Heusler SnCo2Mn, Co-site Cu (CuCo), 1-in-16 replacement / r²SCAN / substitution energy: 0.08 eV
RhKSe2 (space group R3m), Rh-site Mn (MnRh), doped with 25% manganese / PBEsol+DMFT / largest lasting moment of a d shell in the paramagnet: 4.284 μB / largest instantaneous moment of a d shell: 4.378 μB
ScIn2CrO6 (space group R3), Mg substituting for Cr, 1 in 4 / r²SCAN / calculated widest gap near the Fermi level: 2.075 eV / calculated gap between filled and empty levels: 0.000 eV
InZn12 (space group C2/m), neutral In on the Zn site (InZn) (site 3 of 3), cell size N_atoms = 26 / HSEsol / density of states within about 0.4 eV of the Fermi level: 0.267 states/eV per atom